{"compound": "Ta₂NbW₂Al₄", "space_group": "No. 12", "method": "r2SCAN", "average distance from the Al site to its first coordination shell [angstrom]": 2.888}
{"compound": "Al₆N₃PAs₂", "space_group": "No. 156", "method": "r2SCAN", "remark": "doubtful: the result may have an error that comes from the set-up or the analysis", "average distance from the Al site to its first coordination shell [angstrom]": 2.121}
{"compound": "Al₃BN₂Sb₂", "space_group": "No. 6", "method": "r2SCAN+D3(BJ)", "average distance from the Al site to its first coordination shell [angstrom]": 1.938}
{"compound": "Al₂BNP₂", "space_group": "No. 8", "method": "r2SCAN", "average distance from the Al site to its first coordination shell [angstrom]": 1.954}
{"compound": "Al₅N₃As₂", "space_group": "No. 5", "method": "r2SCAN", "average distance from the Al site to its first coordination shell [angstrom]": 1.955}
{"compound": "Ba₂AlSnP", "space_group": "No. 11", "method": "r2SCAN", "average distance from the Al site to its first coordination shell [angstrom]": 2.282}
{"compound": "Rb2Al2As2O", "space_group": "C2/m", "method": "HSE06", "average distance from the Al site to its first coordination shell [angstrom]": 1.758}
{"compound": "Al3NP2", "space_group": "P3m1", "method": "r2SCAN", "remark": "doubtful: the result may have an error that comes from the set-up or the analysis", "average distance from the Al site to its first coordination shell [angstrom]": 2.206}